a-Ge0.64Hf0.21Ti0.09Bi0.06O1.97
functional: r2SCAN+rVV10
remark: a learned potential made the glass
density: 5.327 g/cm³
Young's modulus: 68.2 GPa
mean coordination of the cations: 4.72
mean bond length: 1.901 Å
formation energy: -2.25 eV/atom